Calculated properties

Si on Ta's site in amorphous Ta40W35Si25 (mean over sites) was studied in DFT-r2SCAN (remark: a learned potential made the glass), where its QTAIM charge of Si equals -0.46 e, its VB(Si) equals 15.4 Å^3, its on-site magnetic moment of Si equals 0 Bohr magnetons and its NN distance around Si equals 2.49 Å.

diffusion of the pair of substitutional Cu and a vacancy on Si sites along the (112)[1-10] symmetric tilt grain boundary in C11b MoSi2 was studied in RPBE (remark: not checked against measurements), where its segregation energy relative to the same defect in bulk MoSi₂ (negative = favourable) equals -1.89 eV.

Within r2SCAN+rVV10, the band of the Si-C stretch of CH2 bonded to C and Si (2 modes per cell) at the reacting site after the step N-H* + Si(nPr)Cl3 → N-Si(nPr)Cl2* + HCl on β-Si3N4(0001) with 6.0 NH2 and 6.0 NH per nm² (1.5 nm² cell) (remark: such values missed their lab check in r2SCAN+rVV10; the product may have lower forms) is found to have a harmonic wave number of the lowest-energy mode in the band of 737 cm⁻¹ and a max. harmonic freq. in the band of 767 cm⁻¹.

Within HSE06 on r2SCAN geometries, an O atom (bonded to 1 In and 3 Zn; 3.44 Å from the defect) at an O vacancy (charge 0; the missing O was bonded to 1 Ga and 2 Zn; nearest metals Ga at 1.5 Å, Zn at 1.7 Å, Zn at 2.2 Å, Zn at 3.1 Å and Zn at 3.2 Å) in amorphous In-Ga-Zn oxide (In:Ga:Zn = 1:1:4) (remark: such values missed their lab check; a learned potential made the glass) is found to have a ¹⁷O QCC (C_Q) of 3.88 MHz.

TS2 of water-mediated Si-N bond cleavage in the Si(NHSiH₃)(NH₂)₂-NH₂ cluster (silicon nitride model) in aqueous solution (3 further explicit waters, in pure water, associative path; at this point: Si-N breaks) was studied in ωB97M-V/SMD//B3LYP-D4, where its WBI of the Si–N bond to the leaving group equals 0.13, its IAO atomic charge at the Si centre equals 1.77 e and its IAO atomic charge on the departing N atom equals -0.84 e.

Within LAK on r2SCAN geometries, a Zn atom (with a share of the trapped electrons; neighbours O at 2.08, 2.08, 2.08 and 2.30 Å; nearest metal Zn at 2.53 Å; 1.79 Å from the defect) at an O vacancy with one H 3.5 Å away (charge -1; as H on metal; the missing O was bonded to 3 In and 1 Zn; the metals nearest to the vacant site are Zn at 1.5 Å, Zn at 1.7 Å, Zn at 1.8 Å, Zn at 2.4 Å and Zn at 3.2 Å) in amorphous InGaZnO4 (remark: such values missed their lab check; a learned potential made the glass; metals trap two of the electrons, and in HSE06 such forms are almost never as stable as charge +1; includes a lasting rearrangement of the glass) is found to have a ⁶⁷Zn quadrupolar coupling constant C_Q of 14.3 MHz and an EFG asymmetry parameter η of 0.22.

Within r2SCAN+rVV10, the reaction YH* + F* + H2(g) → YH2* + HF(g) at a top Y atom (originally bonded to 3 O and 3 F) on fluorine-terminated bixbyite-type Y₂O₃(111) with a F surface density of 3.1 nm⁻² (1.94 nm² cell) (remark: not checked against measurements) is found to have a ΔE_uptake of the ligand of 2.48 eV.

F(O)–Ti(Hf) in polar orthorhombic hafnia (space group Pca2₁, No. 29) (charge +2, spin 1/2, on the O site with 3 Hf at a mean 2.10 Å, about C1 symmetry, nucleus: Hf with 7 O at 2.02 to 2.33 Å, 2.33 Å from the atom with the most spin) was studied in PBEsol on HSE06 geometries (remark: the electron may be partly the host's own), where its local spin population from Voronoi analysis equals -0.003 electrons.

Y on Zr's site next to interstitial H in HfZrO4 (space group Pc) (polar orthorhombic phase, Hf and Zr in alternate (001) planes, charge +1, spin 1/2, about C1 symmetry, nucleus: Hf with 7 O at 2.09 to 2.26 Å, 2.1 Å from the atom with the most spin) was studied in DFT-HSE06 (remark: a lower, rearranged state exists; the isotropic part lacks core polarization), where its hafnium-177 hyperfine interaction tensor eigenvalue closest to zero equals -17.3 MHz, its ¹⁷⁷Hf A-tensor eigenvalue of intermediate magnitude equals -17.5 MHz and its largest-magnitude principal value of the ¹⁷⁷Hf hyperfine tensor equals -19.1 MHz.

The band of the O-H stretch of weakly hydrogen-bonded OH bonded to Si (the higher in wavenumber of 2 such; one mode per cell) at the reacting site after the step Mg-O-H* + HfCl4 → Mg-O-HfCl3* + HCl (earlier: MgCp2 binds at O-H and loses Cp as CpH, then H2O replaces the grafted group's Cp with OH, releasing CpH) on low-cristobalite SiO₂(101) (single-silanol coverage: 4.9 nm⁻²) (1.6 nm² cell) was studied in r2SCAN+rVV10 (remark: such values missed their lab check in r2SCAN+rVV10; the product may have lower forms), where its wave number (harmonic) equals 3786 cm⁻¹ and its harmonic band position after H → D exchange equals 2758 cm⁻¹.

gaseous OsO3F2 (name: difluorotrioxoosmium) was studied in CCSD(T)//ωB97X-D3(BJ) (remark: not checked against measurements; a large triples correction; spin-contaminated), where its vertical photodetachment energy of the anion equals 3.84 eV.

Co(Ti) in rutile (titania) (charge -1, spin 2, about D2h symmetry, nucleus: Ti with 6 O at 1.94 to 1.99 Å, 3.55 Å from the atom with the most spin, mean of 4 alike) was studied in DFT-HSE06 (remark: not checked against measurements; the ground state is unsure), where its ⁴⁷Ti QCC equals -19.6 MHz and its EFG asymmetry parameter η equals 0.52.

Ru_Al in NiAl(100) (Al termination, depth 5.7 Å) was studied in RPBE on rescaled rev-vdW-DF2 geometries (remark: the same calculation in rev-vdW-DF2 missed its lab check on pure metals; the clean slab may be magnetic), where its E_f(Ru_Al) with respect to solid Ru and Al equals 1.99 eV.

Within DFT-r2SCAN, interstitial Li (Liᵢ) diffusion in IrSi (iridium monosilicide) (space group Pnma, No. 62) (axes b < a < c) is found to have a QB(Li, TS) from Bader charge analysis of 0.83 e, a magnetic moment of Li at the transition state of 0 Bohr magnetons, a defect relaxation volume in the saddle-point configuration of 10.9 Å^3, a closest Li-Si contact in the saddle-point configuration of 2.20 Å and a closest Li-Ir contact in the saddle-point configuration of 2.33 Å.

Within DD-PBE0 on HSE06 geometries, Zn(Ga)–V(O) in monoclinic gallium(III) oxide (charge 0, spin 1/2, on the O site with 3 Ga at a mean 1.91 Å and the Ga site with 6 O at a mean 2.00 Å, about C1 symmetry, nucleus: Ga with 5 O at 1.91 to 1.98 Å, 3.51 Å from the atom with the most spin) (remark: this charge is never the stable one; the isotropic part lacks core polarization) is found to have a Fermi contact term for ⁶⁹Ga of 77.6 MHz and an axial hyperfine coupling constant b of ⁶⁹Ga (with A∥ = a + 2b) of 6.94 MHz.

the gas-phase dissociative ionization e⁻ + WCp(NO) → WCp⁺ + NO + 2 e⁻ was studied in CCSD(T)//ωB97X-D3(BJ) (remark: not checked against measurements; a large triples correction; a ground state's spin is unsure), where its 0 K thermochemical limit for the reaction equals 10.13 eV.